single Ir adatom on 2 ML pseudomorphic Cu/Ir(111) | transition-state theory on PBEsol (remark: not checked against measurements; the adatom is metastable, as it's lower once it enters or rearranges the surface; it's partly embedded in the top layer; the added element's arrangement is assumed; the prefactor is assumed, and may be tenfold off; only a scale, as the barrier is under 3 kT) | rate per path of exchange with a surface atom (25 °C): 1.6e+12 s⁻¹ | rate per path of exchange with a surface atom (100 °C): 2.6e+12 s⁻¹ | rate per path of exchange with a surface atom (250 °C): 5e+12 s⁻¹ | rate per path of exchange with a surface atom (400 °C): 7.7e+12 s⁻¹
single Mo atom adsorbed on Ru(10-10) | transition-state theory on PBEsol (remark: the same calculation in r2SCAN+rVV10 missed its lab check on barriers; the prefactor is assumed, and may be tenfold off) | rate per path of exchange with a surface atom (25 °C): 7.1e-18 s⁻¹ | rate per path of exchange with a surface atom (100 °C): 6.6e-12 s⁻¹ | rate per path of exchange with a surface atom (250 °C): 4.2e-05 s⁻¹ | rate per path of exchange with a surface atom (400 °C): 0.25 s⁻¹
isolated Cu adatom on Cu(100) with 0.25 ML of Al substituted into the surface layer | transition-state theory on PBEsol with r2SCAN+rVV10's prefactor (remark: not checked against measurements; the added element's arrangement is assumed; the prefactor is assumed, and may be tenfold off) | rate per path of exchange with a surface atom (25 °C): 0.00028 s⁻¹ | rate per path of exchange with a surface atom (100 °C): 0.49 s⁻¹ | rate per path of exchange with a surface atom (250 °C): 2400 s⁻¹ | rate per path of exchange with a surface atom (400 °C): 270000 s⁻¹
a single Mo adatom on W(110) with Si in a quarter of its top layer | transition-state theory on PBEsol with r2SCAN+rVV10's prefactor (remark: not checked against measurements; the added element's arrangement is assumed; the prefactor is assumed, and may be tenfold off) | rate per path of exchange with a surface atom (25 °C): 120 s⁻¹ | rate per path of exchange with a surface atom (100 °C): 17000 s⁻¹ | rate per path of exchange with a surface atom (250 °C): 4.4e+06 s⁻¹ | rate per path of exchange with a surface atom (400 °C): 9.6e+07 s⁻¹
lone Mo adatom on Mo(110) capped with one pseudomorphic Ru monolayer | transition-state theory on RPBE (remark: not checked against measurements; the added element's arrangement is assumed; the prefactor is assumed, and may be tenfold off) | rate per path of exchange with a surface atom (25 °C): 200 s⁻¹ | rate per path of exchange with a surface atom (100 °C): 32000 s⁻¹ | rate per path of exchange with a surface atom (250 °C): 1.1e+07 s⁻¹ | rate per path of exchange with a surface atom (400 °C): 3.1e+08 s⁻¹